formula; case; functional; remark; base-10 logarithm of the oxidized-Ru-to-SiO₂ uptake rate ratio at 150 °C; base-10 logarithm of the oxidized-Ru-to-SiO₂ uptake rate ratio at 250 °C; base-10 logarithm of the oxidized-Ru-to-SiO₂ uptake rate ratio at 350 °C
disordered RuO2 layer on Ru(0001), with 3.8 OH per nm² (a model of ruthenium's native oxide) versus amorphous SiO2 with 4.1 OH per nm²; initial uptake of isopropoxodimethylaluminium with no inhibitor, precursor at 10 Pa; transition-state theory on r²SCAN+rVV10 (no better than guessing on published processes); "this method missed its lab check on sticking probabilities; first steps on ideal surfaces, not a film's selectivity; one patch of a glass that a learned potential made; the reference surface relaxed to a lower form; the slab has a lower form; this approach missed its lab check on selectivity; uptake on SiO2 may be too high; uptake on oxidised Ru may be too high"; 0.0; 0.0; 0.0